DFT results

Au2Ca3Si3 (Cmcm)
functional: r²SCAN
resistivity times mean free path along worst axis: 96.3 ×10⁻¹⁶ Ω m²